Computed values

Q: What does r2SCAN+rVV10 give for CsNb2Ge2As2 in I4/mmm, No. 139?
A: The ΔH_f is -0.5 eV atom⁻¹.